DFT results

Formula & Space group & Case & Method & Remark & Formation enthalpy [eV] \\
\hline
Ti$_3$HfC$_2$ & P$\bar{3}$m1, No. 164 & neutral Ti on the Hf site, 36-atom cell, from the pure elements & HSE06 & doubtful: it includes the strain energy of another functional's geometry & 0.04 \\
Ti5Cu2Al3 & P-1 & neutral Cu-on-Ti antisite (next to 8 Al and 4 Ti), 30-atom cell, from the pure elements & GGA-PBEsol & - & 0.72 \\
TiPd5Si & P4/mmm & neutral Pd vacancy (11-fold site), 28-atom cell, from the pure elements & r²SCAN & - & 2.17 \\
TaW6Mo & Cmmm & neutral Mo vacancy, 32-atom cell, from the pure elements & GGA-PBEsol & - & 4.28 \\